Simulation summary

An In atom (bonded to 6 O at 2.11 to 2.62 Å) in amorphous InGaZnO4 of low density (5.53 g/cm³) (defect-free, quenched sample 7) was studied in HSE06 on r²SCAN geometries (remark: such values missed their lab check, which had only other elements; a learned potential made the glass), where its C_Q (e²qQ/h) of ¹¹⁵In equals -90 MHz.
Within DD-RSH-CAM, Sb_Zr in ferroelectric orthorhombic zirconia (remark: this method missed its lab check) is found to have a highest thermodynamically stable charge state of 1 e and a lowest thermodynamically stable charge state of -1 e.
the gas-phase dissociative ionization e⁻ + GaMe3(PH3) → GaMe3 + PH3⁺ + 2 e⁻ was studied in r²SCAN-D4//ωB97X-D3(BJ) (remark: not checked against measurements), where its thermochemical onset at 0 K equals 10.01 eV.
The reaction O-H* + HfCp(NMe2)3 → O-Hf(C5H5)(NMe2)2* + HNMe2 (HfCp(NMe2)3 = (cyclopentadienyl)tris(dimethylamido)hafnium) at a full inhibitor layer of aniline (bound by aniline + OH* → C6H6N* + H2O; 4.2 per nm²) on amorphous HfO2 with 6.7 OH per nm² (1.19 nm² cell) was studied in optB88-vdW//r²SCAN+rVV10 (remark: not checked against measurements; a surface atom is drawn up, over an unknown barrier; an unconfirmed saddle; one patch of a glass that a learned potential made), where its apparent barrier (transition state vs. separated reactants) equals 1.20 eV, its surface reaction barrier starting from the adsorbed state equals 2.15 eV and its increase in TS energy caused by the inhibitor, relative to the uninhibited surface, each at its best site equals 2.93 eV.
Within r²SCAN + Boltzmann transport with a constant mean free path, lanthanum aluminum germanide (space group I41md) (DFT-r2SCAN optimised crystal structure) (remark: not checked against measurements) is found to have a [ρ(B) − ρ(0)]/ρ(0) (orbital, B ⊥ J, mean of three axes, Bλ = 100 T nm) of 11 %, a [ρ(B) − ρ(0)]/ρ(0) (orbital, B ⊥ J, mean of three axes, Bλ = 1000 T nm) of 290 %, a relative resistivity change from orbital motion in a longitudinal magnetic field, averaged over three axes at Bℓ = 100 T nm of 2.4 % and a relative resistivity change from orbital motion in a longitudinal magnetic field, averaged over three axes at Bℓ = 1000 T nm of 23 %.
gaseous Sr(Me-amd)2 (Me-amd: N,N'-dimethylacetamidinato) was studied in PBE0-D3(BJ), where its molecular dipole moment equals 0.02 D, its ε_HOMO equals -5.18 eV, its calculated energy difference between the LUMO and the HOMO equals 4.66 eV, its ZPE equals 683.8 kJ mol⁻¹, its molar entropy under standard conditions of pressure, 298 K equals 578 J/(mol K) and its harmonic IR peak position of the most intense band equals 1574 cm⁻¹.
Within r²SCAN-D4//ωB97X-D3(BJ), the Zr(GeH3)Cl2 + Cl⁺ + 2e⁻ channel in the electron ionization of gas-phase Zr(GeH3)Cl3 (remark: not checked against measurements) is found to have a thermochemical onset at 0 K of 18.18 eV.
Within B2GP-PLYP-D3(BJ)//ωB97X-D3(BJ), gas-phase LaBr2⁺ production via e⁻ + LaBr2(NH2) → LaBr2⁺ + NH2 + 2e⁻ (remark: not checked against measurements) is found to have a thermochemical onset at 0 K of 10.07 eV.